## alpha-quartz SiO2, complex formed by aluminum incorporated on the silicon sublattice and sulfur incorporated on the oxygen sublattice, charge 0, spin 1/2, about C1 symmetry, nucleus: Si with 3 O at 1.59 to 1.60 Å and 1 S at 2.12 Å, 2.12 Å from the atom with the most spin
r2SCAN on HSE06 geometries results
remark: the isotropic part lacks core polarization
²⁹Si isotropic hyperfine coupling constant: 26.8 MHz
silicon-29 dipolar hyperfine coupling constant (A∥ − A_iso)/2: 0.64 MHz

## one Pd adatom at the triangular-microfaceted B step of the Au(111) surface
transition-state theory on PBEsol with r2SCAN+rVV10's prefactor results
remark: the same calculation in r2SCAN+rVV10 missed its lab check on barriers; the prefactor is assumed, and may be tenfold off
per-path rate constant for interlayer exchange down the step at 25 °C: 9e+06 s⁻¹
per-path rate constant for interlayer exchange down the step at 100 °C: 1.1e+08 s⁻¹
per-path rate constant for interlayer exchange down the step at 250 °C: 1.9e+09 s⁻¹
per-path rate constant for interlayer exchange down the step at 400 °C: 9.2e+09 s⁻¹

## dissociation SiHCl3* → SiHCl2* + Cl* on the Ni-terminated δ-Ni2Si(100) surface (axis setting b < a < c) precovered with 22.9 Ni atoms per nm², 1.05 nm² cell
optB88-vdW//rev-vdW-DF2 results
remark: not checked against measurements; an adsorbed state may be short-lived; it may split as it lands
ΔE_rxn (species adsorbed separately): -2.06 eV

## oxygen vacancy near the a-SiO2/β-Ga2O3(010) interface, 4.3 Å into the amorphous SiO2 from interface 1, at a site bonded to 2 Si
HSE06 results
remark: one site in one model
net spin moment of the cell at charge 0: 0.00 Bohr magnetons
d(Si–Si), shortest across the vacancy in the 0 charge state: 2.35 Å